{"formula": "Bi6CdS8I4", "sg": "No. 2", "xc": "r2SCAN+rVV10", "average Bi Bader charge [e]": 1.31, "average Cd Bader charge [e]": 1.03, "average S Bader charge [e]": -0.87, "average I Bader charge [e]": -0.48}
{"formula": "Li2SrZn2Ge2", "sg": "R-3m", "xc": "r2SCAN", "V/N [Å³/atom]": 19.4}